{"formula": "InLiO", "sg": "P4/mmm, no. 123", "xc": "SevenNet-l3i5 (machine-learned potential)", "average volume per atom [Å3/atom]": 13.5}
{"formula": "LaYNb2O8", "sg": "P2, no. 3", "xc": "r2SCAN", "average volume per atom [Å3/atom]": 13.0}